| crystal | space group | case | functional | remark | result |
|---|---|---|---|---|---|
| V$_{2}$Cr$_{2}$GaSe$_{8}$(110) surface | Imm2 | 10.1 Å thick | PBEsol | - | density of states within about 0.2 eV of the Fermi level 0.423 states/eV per atom; spin polarisation near the Fermi level -27.67 %; largest spin moment on one atom 2.359 μB |
| ordered Ge$_{0.5}$Si$_{2.5}$C(11$\bar{2}$0) surface | P3m1 | 5.0 Å thick | PBEsol | - | density of states within about 0.2 eV of the Fermi level 0.543 states/eV per atom |
| RhSb | - | thin (001)-oriented layer, thickness ≈ 10 Å, Ge substituted for the outermost Sb | TM | doubtful | density of states within about 0.2 eV of the Fermi level 0.490 states/eV per atom |
| NbFeNiGa(100) surface | I$\bar{4}$m2 | 3.8 Å thick | r2SCAN | - | density of states within about 0.2 eV of the Fermi level 0.697 states/eV per atom |
| Hf$_{2}$NbVN$_{4}$(010) surface | Cm | 4.7 Å thick | r2SCAN+D3(BJ) | - | density of states within about 0.2 eV of the Fermi level 0.486 states/eV per atom |
| Bi | P63/mmc | (10-10) surface, 9.3 Å film | HSE06 | doubtful | density of states within about 0.2 eV of the Fermi level 0.194 states/eV per atom |
| In$_{6}$Sn | R$\bar{3}$ | - | HSE06 | - | density of states within about 0.2 eV of the Fermi level 0.400 states/eV per atom |
| Ni$_{3}$AuZn$_{2}$(101) surface | P4/mmm | 8.0 Å thick | PBEsol | - | density of states within about 0.2 eV of the Fermi level 0.683 states/eV per atom |
| TaNb$_{4}$Ge$_{3}$(100) surface | I4/mcm | 10.1 Å thick | rev-vdW-DF2 | - | density of states within about 0.2 eV of the Fermi level 0.839 states/eV per atom |
| Y$_{2}$Rh$_{2}$Zn(010) surface | C2/c | 10.6 Å thick | r2SCAN+SOC | - | density of states within about 0.2 eV of the Fermi level 0.564 states/eV per atom |
| AuAg4 | R-3m | (10-11) surface, 4.9 Å film | PBEsol | - | density of states within about 0.2 eV of the Fermi level 0.274 states/eV per atom |
| Hf$_{6}$In$_{5}$Sb(010) surface | Cmmm | 19.8 Å thick | AM05 | - | density of states within about 0.2 eV of the Fermi level 0.659 states/eV per atom |
| Co2AuCuSn4 | P-3m1 | (10-10) surface, 10.5 Å film | TM | - | density of states within about 0.2 eV of the Fermi level 0.731 states/eV per atom |
| Pt$_{2}$Cu(001) surface | I4/mmm | 11.2 Å thick | r2SCAN | - | density of states within about 0.2 eV of the Fermi level 1.353 states/eV per atom |
| Fe3Ge | Fm-3m | (110) surface, 6.0 Å film | MGGAC | - | density of states within about 0.2 eV of the Fermi level 0.691 states/eV per atom; largest spin moment on one atom 2.974 μB |
| Fe$_{4}$Pd$_{4}$Ni | I4/mmm | - | PBEsol | - | density of states within about 0.2 eV of the Fermi level 0.972 states/eV per atom; spin polarisation near the Fermi level -68.68 %; largest spin moment on one atom 2.891 μB |